Calculated properties

At the DFT-PBE level, Sn substituting for Ga (site 2 of 3) in Ga3AlS6 (R3) (1 in 9) (remark: doubtful) shows a calculated max. energy gap near E<sub>F</sub> of 0.704 eV.
At the DFT-PBE level, Ga substituting for Ge (site 5 of 9) in SnGe9 (Cm) (1 in 27) (remark: doubtful) shows an electronic density of states near the Fermi level (within about 0.4 eV) of 0.116 states/eV per atom.
According to DFT-PBE, Ba2Sb (I4/mmm) has a calculated E<sub>gap</sub> of 0.00 eV.
At the PET-MAD-S 1.6 (machine-learned potential) level, the (0001) surface plane of ScZn<sub>3</sub> (No. 194) (4.4 Å thick film) shows a specific surface energy of 1.30 J m⁻².